Computed values

orthorhombic LaNi4Al (Cmmm) by r2SCAN -> La 5d PDOS per atom integrated over occupied states 2.5, occupied La 5d band center relative to the Fermi level -2.81 eV, La 4f PDOS per atom integrated over occupied states 0.2, occupied La 4f band center relative to the Fermi level -1.86 eV, Ni 3d PDOS per atom integrated over occupied states 8.9, occupied Ni 3d band center relative to the Fermi level -1.82 eV
monoclinic sodium strontium orthoborate (P21/c) by r2SCAN -> B 2p PDOS per atom integrated over occupied states 1.1, occupied B 2p band centre relative to the VBM -3.99 eV, O 2p PDOS per atom integrated over occupied states 5.1, occupied O 2p band centre relative to the VBM -2.29 eV
Nb2PtSe2S4 (C2/m) by r²SCAN+rVV10 -> Pt 5d PDOS per atom integrated over occupied states 8.6, occupied Pt 5d band center relative to the Fermi level -3.56 eV, Nb 4d PDOS per atom integrated over occupied states 3.9, Se 4p PDOS per atom integrated over occupied states 4.2, occupied Se 4p band center relative to the Fermi level -3.36 eV, S 3p PDOS per atom integrated over occupied states 4.4
triclinic Mn2Fe3Cr(PO4)6 (P1) by r²SCAN+U -> P 3p PDOS per atom integrated over occupied states 1.0, occupied P 3p band centre relative to the VBM -5.75 eV, O 2p PDOS per atom integrated over occupied states 5.1, occupied O 2p band centre relative to the VBM -3.57 eV
orthorhombic CaU(PO4)2 (Pnma) by r²SCAN+U -> U 6d PDOS per atom integrated over occupied states 1.4, occupied U 6d band centre relative to the VBM -5.23 eV, U 5f PDOS per atom integrated over occupied states 2.6, occupied U 5f band centre relative to the VBM -0.84 eV, P 3p PDOS per atom integrated over occupied states 1.0, occupied P 3p band centre relative to the VBM -6.45 eV
monoclinic Co(NH3)6(SeCN)Cl2 (C2/m) by r²SCAN+rVV10 -> H 1s PDOS per atom integrated over occupied states 0.5, occupied H 1s band centre relative to the VBM -7.13 eV, Se 4p PDOS per atom integrated over occupied states 4.4, occupied Se 4p band centre relative to the VBM -1.29 eV, Cl 3p PDOS per atom integrated over occupied states 5.7, occupied Cl 3p band centre relative to the VBM -1.32 eV
hcp Pt (P63/mmc) by r2SCAN -> Pt 5d PDOS per atom integrated over occupied states 8.9, occupied Pt 5d band center relative to the Fermi level -3.33 eV
tetragonal NpCuPO (P4/nmm) by r2SCAN -> P 3p PDOS per atom integrated over occupied states 3.9, occupied P 3p band center relative to the Fermi level -3.44 eV, O 2p PDOS per atom integrated over occupied states 4.6, occupied O 2p band center relative to the Fermi level -5.20 eV
YSbSe3 (P21/m) by r²SCAN+rVV10 -> Y 4d PDOS per atom integrated over occupied states 1.8, Sb 5s PDOS per atom integrated over occupied states 1.9, occupied Sb 5s band centre relative to the VBM -8.39 eV, Sb 5p PDOS per atom integrated over occupied states 2.4, Se 4p PDOS per atom integrated over occupied states 4.6, occupied Se 4p band centre relative to the VBM -2.53 eV
trigonal FrZn2F6 (P-31m) by r2SCAN -> Zn 3d PDOS per atom integrated over occupied states 9.8, occupied Zn 3d band center relative to the Fermi level -3.91 eV, F 2p PDOS per atom integrated over occupied states 5.7, occupied F 2p band center relative to the Fermi level -2.27 eV
CaAg2GaF8 (P2/m) by r2SCAN -> Ag 4d PDOS per atom integrated over occupied states 9.6, occupied Ag 4d band centre relative to the VBM -1.65 eV, Ga 4s PDOS per atom integrated over occupied states 0.4, occupied Ga 4s band centre relative to the VBM -7.01 eV, Ga 4p PDOS per atom integrated over occupied states 0.5, occupied Ga 4p band centre relative to the VBM -5.01 eV
trigonal LaScZn2Ga2 (P-3m1) by r2SCAN -> La 5d PDOS per atom integrated over occupied states 2.3, occupied La 5d band center relative to the Fermi level -1.74 eV, La 4f PDOS per atom integrated over occupied states 0.1, occupied La 4f band center relative to the Fermi level -1.47 eV, Sc 3d PDOS per atom integrated over occupied states 2.0, occupied Sc 3d band center relative to the Fermi level -1.95 eV